Simulation summary

Compound & System & Method & Remark & Spin splitting of the valence band edge (minority minus majority) [eV] & Spin splitting of the conduction band edge (minority minus majority) [eV] \\
\hline
F-43m SiGe host with vanadium incorporated at 3.12% of the silicon lattice positions (7.3×10²⁰ cm⁻³) & ordered alloy, neutral dopants in a periodic supercell, undoped r2SCAN lattice parameters, without SOC & HSE06 on r2SCAN geometries & not checked against measurements; unreliable, as the coarse k-mesh may polarize the carriers falsely & 0.217 & 0.016 \\